P substituting for Al at the Σ9 (221)[1-10] symmetric tilt grain boundary in CsCl-type RuAl, 1.25 solute atoms per nm²; r2SCAN + Landauer transport (remark: this method missed its lab check on pure metals' clean boundaries; may not be converged); specific resistance added to the clean boundary's: -0.007 fΩ m²; specific resistance: 0.843 fΩ m²; mean electron reflection probability: 53.7 %; Landauer conductance per area: 0.6375 ×10¹⁵ S/m²
rhodium metal (Fm$\bar{3}$m, #225), self-supporting film (orientation (100), thickness 0.76 nm), slab of 4 atomic layers, ordered F adlayer (6.9 atoms/nm²) on the top surface; r²SCAN (remark: magnetic here, unlike the bulk, perhaps spuriously; functionals differ widely on its moments); largest atomic magnetic moment: 0.43 μB; lowest atomic magnetic moment (negative if opposed to the largest): -0.06 μB; net sum of the atomic magnetic moments (per 9-atom cell): 0.96 μB
Si2CN4 (Aea2), interstitial Cl; G₀W₀@r2SCAN + r2SCAN relaxation energies (remark: a lower state may be missing; the host's gap may be too narrow; not converged with the cell's size; not checked against measurements); transition level above valence band (+1/0): 1.61 eV
tantalum (Im$\bar{3}$m, #229), carbon interstitial defect ($\mathrm{C_{i}}$), lowest-energy site, C coordinated by 6 Ta, C from CH$_{4}$ with H$_{2}$ released; r2SCAN+rVV10 on rescaled r2SCAN geometries (remark: the same calculation in r2SCAN missed its lab check on heats of solution); solution energy (without zero-point energy): -0.02 eV; solution energy (with zero-point energy from r2SCAN): -0.57 eV
gaseous SeF6, name: selenium hexafluoride; binary-encounter-Bethe (BEB) theory on Hartree-Fock orbitals with an ωB97M-V threshold (remark: not checked against measurements; its ionization threshold is unsure); peak total electron-impact ionization cross section: 8.15 Å²; electron energy at the peak of the ionization cross section: 128 eV
clean Mo(110), reaction AlMe* → Al* + Me* (further dissociation; following AlMe3 → AlMe2* + Me* and then AlMe2* → AlMe* + Me*; the grafted Al is bonded to four Mo of the surface), 1.12 nm² surface cell; rev-vdW-DF2//r2SCAN+rVV10 (remark: not checked against measurements); reaction energy (to the product, at the best site found): -0.10 eV
an interstitial O2 molecule in amorphous In-Ga-Zn oxide (In:Ga:Zn = 5:1:3), at a site beside a void where it rests at charge -1 as a superoxide ion, with O bonded to In at 2.46 Å, and O bonded to Zn at 2.09 Å, Zn at 2.16 Å; HSE06 (relaxed in HSE06) (remark: a learned potential made the glass; not checked against measurements, and a related check on crystals missed; one site in one model); transition level below conduction band (-1/-2): 0.31 eV
adsorbate-free CoSi$_{2}$(111) cut to expose an intact Si-Co-Si sandwich layer, O atom (in C4H10AlO; bonded to C and Al, and to Si of the surface) of reacted AlMe2(OiPr) (split into C4H10AlO (on Co and Si) and CH3 (on Si)), adsorbed at an areal density of 0.91/nm²; r2SCAN on r2SCAN+rVV10 geometries (remark: other products may be lower); Bader charge of O (ground state): -1.47 e; Bader charge of O (with the core hole, counting its charge): -0.90 e; adsorbate's gain of Bader electrons with the core hole (which overstates the charge transfer): 0.45
the aqueous cleavage of the Si-H bond of Si-H on the dimer of a nine-atom cage cut from Si(100) and capped with H (a cluster model of silicon) by HF, 3 further explicit waters, etchant at 1 mol/L, direct path with no adduct; r2SCAN-D4/SMD//B3LYP-D4 (remark: this method missed its lab check); Gibbs energy of the reactant complex relative to the separated reactants (25 °C): 28.3 kJ/mol; Gibbs energy of the transition state relative to the separated reactants (Si-F forms, Si-H breaks and 3 H transfers, 25 °C): 103.4 kJ/mol; Gibbs energy of the product complex relative to the separated reactants (25 °C): -18.2 kJ/mol
wurtzite BeO (P63mc), Ge on Be's site; HSE; distance from the Ge atom to its nearest neighbour, O (charge +2): 1.74 Å; displacement of the Ge atom from the lattice site (charge +2): 0.03 Å; distance from the Ge atom to its nearest neighbour, O (charge 0): 1.98 Å; displacement of the Ge atom from the lattice site (charge 0): 0.06 Å; distance from the Ge atom to its nearest neighbour, O (charge -1): 2.01 Å; displacement of the Ge atom from the lattice site (charge -1): 0.29 Å
IGZO (P2/m, #10), chromium atom occupying a gallium lattice site ($\mathrm{Cr_{Ga}}$), cation-ordered phase, lowest-total-energy configuration at each defect charge; HSE (remark: not checked against measurements); transition level above valence band (+2/+1): 0.44 eV; pressure coefficient of the transition level's height above the valence band (+2/+1): -25 meV/GPa; pressure coefficient of the transition level's depth below the conduction band (+2/+1): 48 meV/GPa
hexagonal lanthana, zirconium–vacancy defect pair ($\mathrm{Zr_{La}}$–$\mathrm{V_{La}}$), in the lowest-energy configuration along its migration path; HSE (remark: a rival form or path lies close; not checked against measurements); lowest principal value of the elastic dipole (positive if it expands the crystal) (charge -2, Fermi level at the valence band top): -4.4 eV; middle principal value of the elastic dipole (positive if it expands the crystal) (charge -2, Fermi level at the valence band top): 1.1 eV; highest principal value of the elastic dipole (positive if it expands the crystal) (charge -2, Fermi level at the valence band top): 3.0 eV
AlMe3 adsorbed on fluorinated α-Al2O3(0001), with 5.1 terminal F and 5.1 bridging F per nm², associative (non-dissociative) adsorption at 0.73 nm⁻²; r2SCAN+rVV10 (remark: partly dissociated, with a bond stretched by over 18%; at best metastable, as a reacted form is lower in r2SCAN+rVV10); deformation energy of the surface: 2.04 eV; deformation energy of the adsorbate: 2.25 eV; interaction energy of the deformed adsorbate and surface: -6.00 eV; nonlocal dispersion term of the adsorption energy: -0.34 eV
nitrogen substituting for oxygen in amorphous indium gallium zinc oxide (In:Ga:Zn = 3:1:2), at an O site originally bonded to Zn at 1.94 Å, Ga at 1.95 Å, Zn at 2.06 Å, In at 2.24 Å, Fermi level at the conduction band minimum, against ½N2 and ½O2; HISS (remark: a learned potential made the glass; not checked against measurements, and a related check on crystals missed; one site in one model; may include the glass's own relaxation); formation energy (charge +1): 5.47 eV; formation energy (charge -1): 3.13 eV
the CsCl-type NiAl(110) / 6.9 S atoms per nm² / CsCl-type NiAl(110) junction, listed from the bottom up, close-packed rows parallel; r²SCAN (remark: this method missed its lab check; an idealized interface); work of separation (at the weakest cut): 1.09 J/m²
amorphous SiO2 with 4.1 OH per nm², reaction [C6H4N3]* + Ru(EtCp)2 → EtCp* + [C6H4N3]Ru(EtCp) (Ru(EtCp)2 = bis(ethylcyclopentadienyl)ruthenium) at a full inhibitor layer of benzotriazole (bound by benzotriazole + OH* → C6H4N3* + H2O; 2.1 per nm²), 1.45 nm² cell, gas at 10 Pa; transition-state theory on r2SCAN+rVV10 (remark: not checked against measurements; a higher saddle may lie on the way; from a constrained structure, not a true saddle; one patch of a glass that a learned potential made; the slab has a lower form; with estimated vibrations); log10 of the prefactor of the reaction from the adsorbed state in s⁻¹ (250 °C): 11.1; log10 of the rate constant of the reaction from the adsorbed state in s⁻¹ (250 °C): -32.2